1. clean TiN(100) versus NH2/NH-terminated amorphous Si3N4 (4.3 and 4.3 nm⁻², respectively), initial uptake of tricarbonyl(trimethylenemethane)ruthenium after the inhibitor pyridine (100 Pa; a layer with a one-molecule gap in each cell wherever it stays), precursor pressure of 10 Pa: transition-state theory on r²SCAN+rVV10 (no better than guessing on published processes) (remark: this method missed its lab check on sticking probabilities; first steps on ideal surfaces, not a film's selectivity; one patch of a glass that a learned potential made; the limits are for a further step that takes 1 s or no time; the slab has a lower form; this approach missed its lab check on selectivity; uptake on TiN(100) may be too low) lower bound of log10 of the TiN(100)-to-Si3N4 uptake-rate ratio at 150 °C -13.5, lower bound of log10 of the TiN(100)-to-Si3N4 uptake-rate ratio at 250 °C -12.0, lower bound of log10 of the TiN(100)-to-Si3N4 uptake-rate ratio at 350 °C -12.1, upper limit of log10 of the uptake rate on TiN(100) over that on Si3N4 at 150 °C -9.5, upper limit of log10 of the uptake rate on TiN(100) over that on Si3N4 at 250 °C -7.0, upper limit of log10 of the uptake rate on TiN(100) over that on Si3N4 at 350 °C -5.6